First-principles data

With HSE06, we obtain for Ni2O(SO4) [C2/m, no. 12] a formation energy of -1.45 eV per atom.
Calculations on NaZnAs [P4/nmm, no. 129] with r2SCAN+rVV10 yield a formation energy of -0.53 eV per atom.
With r2SCAN, we obtain for Sc16Ge15VO56 [R-3m, no. 166] a formation energy of -2.79 eV per atom.
With r2SCAN+rVV10, we obtain for ordered Mg0.5Cd0.5S [I-42d, no. 122] a formation energy of -1.21 eV per atom.